Computed values

[r2SCAN] La5ZnPb3 in P63/mcm, neutral La-on-Zn antisite, 36-atom cell: mean radial displacement of the defect's first coordination shell (positive outward) = 0.227 Å, largest displacement of a host atom = 0.392 Å